Crystal; System; Method; Remark; Closest Ir···Ir contact within the cluster [Å]; Cluster net spin magnetic moment from Hirshfeld analysis [Bohr magnetons]; Adhesion energy of the cluster to the support, without cluster relaxation energy (positive = attractive) [eV]
Ir_3 cluster on Si(100)-(2×1) with Cl on both dimer atoms, one apiece; best structure found, including reacted configurations; r2SCAN+rVV10; "may include a change of the surface itself; an atom lies within the surface; the lowest form lies wholly beneath the top layer; it reacts with the surface, and a lower structure may well be missing"; 2.94; 0.4; 16.62